{"formula": "ZrTi3N2", "sg": "Amm2", "xc": "r2SCAN", "remark": "without LO-TO splitting", "top optical phonon [cm-1]": 605}
{"formula": "chalcopyrite-type CuPN₂", "case": "-1.2% uniaxial deformation along [001]", "xc": "r2SCAN", "remark": "without LO-TO splitting", "top optical phonon [cm-1]": 1024}
{"formula": "rhombohedral InAlPSb", "sg": "R3m", "case": "+1.2% uniaxial deformation along [1-100]", "xc": "MACE-MPA-0 (machine-learned potential)", "remark": "without LO-TO splitting", "top optical phonon [cm-1]": 403}
{"formula": "cubic TiCu₂Zn", "sg": "F-43m", "xc": "PBEsol", "remark": "without LO-TO splitting", "top optical phonon [cm-1]": 282}
{"formula": "Ag2CuAsS4", "sg": "I-42m", "xc": "HSE06", "remark": "without LO-TO splitting", "top optical phonon [cm-1]": 384}
{"formula": "tetragonal BaMg₂Cu₂", "sg": "I4/mmm", "case": "uniaxial ε_[001] = +1.5%, ε⊥ = 0", "xc": "SG4", "remark": "without LO-TO splitting", "top optical phonon [cm-1]": 249}
{"formula": "trigonal CdZn₅S₄Se₂", "sg": "P3m1", "case": "under +4.5% shear between [0001] and [11-20]", "xc": "r2SCAN", "remark": "without LO-TO splitting", "top optical phonon [cm-1]": 340}
{"formula": "ScGaIn2S6", "sg": "Pm", "case": "on the lattice of ScGaBi2S6", "xc": "r2SCAN", "remark": "without LO-TO splitting", "top optical phonon [cm-1]": 401}
{"formula": "NiAs-type niobium monosulfide", "sg": "P6₃/mmc", "case": "+1% uniaxial deformation along [1-100]", "xc": "HSE06", "remark": "without LO-TO splitting", "top optical phonon [cm-1]": 394}
{"formula": "cubic Li₃Ga", "sg": "Fm-3m", "case": "-1.2% equibiaxial strain in (110)", "xc": "PET-OMat-S (machine-learned potential)", "remark": "without LO-TO splitting", "top optical phonon [cm-1]": 393}
{"formula": "orthorhombic HfTiC", "sg": "Fmmm", "xc": "PET-OMat-S (machine-learned potential)", "remark": "without LO-TO splitting", "top optical phonon [cm-1]": 516}
{"formula": "orthorhombic BaS₃ (barium trisulfide)", "sg": "Aea2", "case": "+1.2% uniaxial deformation along [010]", "xc": "PBEsol", "remark": "without LO-TO splitting", "top optical phonon [cm-1]": 470}